Al10 As5 P3 Sb2 (space group Pm); r2SCAN (remark: doubtful: it includes the strain energy of another functional's geometry); energy of mixing from Al5As4Sb and Al5P4Sb in the R-3m structure: 8.505 meV/atom
Al10As3P5Sb2 (space group Pm); GFN1-xTB (tight binding) (remark: doubtful: it includes the strain energy of another functional's geometry); energy of mixing from Al5As4Sb and Al5P4Sb in the R-3m structure: -45.32 meV/atom